First-principles data

| crystal | case | theory | remark | Mo-F bond length in the transition state (breaking bond) [angstrom] | net Bader charge of the adsorbate at the transition state [e] | ZPVE correction to the forward barrier height [eV] |
|---|---|---|---|---|---|---|
| reaction MoF* → Mo* + F* on Si-terminated Mo3Si(110) precovered with 14.8 Si per nm² | simulation cell of 1.35 nm² in the surface plane | rev-vdW-DF2 | the layer has a lower arrangement that the search missed; the barrier may be too high, as the path starts above the reactants' lowest state; the saddle has no imaginary mode on a rigid slab; the surface itself rearranges; a lower path, on which other bonds change too, may exist | 2.87 | -0.78 | -0.01 |